Calculated properties

B2GP-PLYP-D3(BJ)//ωB97X-D3(BJ) run on gas-phase DI channel e⁻ + GeHCl → 2e⁻ + GeH⁺ + Cl (remark: not checked against measurements) finished: 0 K thermochemical threshold energy = 11.73 eV
CCSD(T)//ωB97X-D3(BJ) run on the gas-phase dissociative electron attachment e⁻ + SbCl3(NH3) → SbCl2(NH3) + Cl⁻ (remark: not checked against measurements) finished: 0 K thermochemical threshold energy = -0.08 eV
PBE0-D3(BJ)//ωB97X-D3(BJ) run on gas-phase dissociative ionization e⁻ + InCl2(OMe) → InCl2⁺ + OCH3 + 2 e⁻ (remark: not checked against measurements) finished: 0 K thermochemical threshold energy = 10.78 eV
r²SCAN-D4//ωB97X-D3(BJ) run on the gas-phase dissociative electron attachment e⁻ + GaCl2(OSiMe3) → GaCl(OSiMe3)⁻ + Cl (remark: not checked against measurements) finished: 0 K thermochemical threshold energy = 1.41 eV
ωB97M-V//ωB97X-D3(BJ) run on the gas-phase ion-pair formation e⁻ + CH2NHMe → CH3NHCH⁺ + H⁻ + e⁻, parent molecule: methylaminomethyl radical (remark: not checked against measurements) finished: 0 K thermochemical threshold energy = 10.07 eV
B2GP-PLYP-D3(BJ)//ωB97X-D3(BJ) run on the gas-phase dissociative electron attachment e⁻ + (CH2SiH3)2 → SiH3CHCH2SiH3 + H⁻, parent molecule: 1,4-disilabutane (remark: not checked against measurements) finished: 0 K thermochemical threshold energy = 3.42 eV
ωB97M-V//ωB97X-D3(BJ) run on gas-phase dissociative ionization e⁻ + SnH2(tBu) → SnH(tBu)⁺ + H + 2 e⁻ (remark: not checked against measurements) finished: 0 K thermochemical threshold energy = 9.45 eV
CCSD(T)//ωB97X-D3(BJ) run on gas-phase DI channel e⁻ + TaHF → 2e⁻ + TaF⁺ + H (remark: not checked against measurements; a ground state's spin is unsure) finished: 0 K thermochemical threshold energy = 10.36 eV